Ba3Cd2As4 (C2/m), (20-1) surface by RPBE => O adsorption energy (RPBE) -0.147 eV, RPBE E_ad(OOH) 2.25 eV, RPBE-calculated ΔE_ads(O) − ΔE_ads(OOH) -2.40 eV